First-principles data

Within PBE+D3(BJ), CaGeF4 (space group P4/nmm) is found to have an E_f of -2.99 eV per atom. Within DFT (PBEsol), In7P6As (space group Imm2) (remark: doubtful: it includes the strain energy of another functional's geometry) is found to have an E_f of -0.19 eV per atom. Within DFT (PBEsol), γ-Nb4N3 is found to have an E_f of -1.20 eV per atom. AgPSe2 (space group C2/m) was studied in rSCAN (remark: doubtful: it includes the strain energy of another functional's geometry), where its E_f equals -0.05 eV per atom. Within r2SCAN+D3(BJ), Mo2S2SeTe (space group P3m1) is found to have an E_f of -0.74 eV per atom. Within DFT (PBEsol), Li2PtZn (space group P4/mmm) is found to have an E_f of -0.33 eV per atom. MnFeCoSn (space group F-43m) was studied in r2SCAN meta-GGA (remark: doubtful: it includes the strain energy of another functional's geometry), where its E_f equals 0.08 eV per atom. LiNi5O5F (space group P4/mmm) was studied in PBE+U, where its E_f equals -1.54 eV per atom.